Task: estimate the PBEsol on r²SCAN+rVV10 geometries result for a free-standing (101) slab of tetragonal (P42/nmc) Hf₀.₅Zr₀.₅O₂ with 6 cation layers (indexed on a 3.6 × 3.6 × 5.2 Å cell, Hf and Zr in alternate planes, bare, doped with 1 Ce for Hf per 45 Å² cell, dopants in the outermost cation layer) (remark: the same calculation in r2SCAN+rVV10 missed its lab check).
Answer: segregation energy from the film's middle (negative if favorable) -1.022 eV per Ce